First-principles data

PET-MAD-S 1.6 (machine-learned potential) predicts that Sr$_6$SeTe$_3$S$_2$ (C2, No. 5) has a polycrystalline shear modulus in the Voigt-Reuss-Hill approximation of 26.28 GPa, an aggregate Young's modulus Y (VRH) of 64.94 GPa, a Poisson's ratio (Hill) of 0.236, a polycrystalline longitudinal sound velocity of 4.145 km/s, a polycrystalline shear wave velocity of 2.438 km/s and a Debye temperature Θ$_D$ from the average sound velocity of 251.0 K. PET-OMAD-S (machine-learned potential) predicts that WMo$_2$Al (P4$_2$/mmc, No. 131) has a polycrystalline shear modulus in the Voigt-Reuss-Hill approximation of 133.4 GPa, an aggregate Young's modulus Y (VRH) of 336.6 GPa, a second-order elastic constant C$_{11}$ of 464.3 GPa, a second-order elastic constant C$_{12}$ of 121.0 GPa, a second-order elastic constant C$_{13}$ of 116.8 GPa and a second-order elastic constant C$_{33}$ of 479.0 GPa. SevenNet-l3i5 (machine-learned potential) predicts that Sr$_2$CdO$_3$ (Imm2, No. 44) has a polycrystalline shear modulus in the Voigt-Reuss-Hill approximation of 44.70 GPa, an aggregate Young's modulus Y (VRH) of 111.2 GPa, a Poisson's ratio (Hill) of 0.244, a polycrystalline longitudinal sound velocity of 4.846 km/s, a polycrystalline shear wave velocity of 2.819 km/s and a Debye temperature Θ$_D$ from the average sound velocity of 365.6 K. rVV10 gives ordered LuI$_{0.5}$Cl$_{0.5}$Br$_2$ (P1, No. 1) a polycrystalline shear modulus in the Voigt-Reuss-Hill approximation of 6.39 GPa, an aggregate Young's modulus Y (VRH) of 16.57 GPa and a Poisson's ratio (Hill) of 0.297.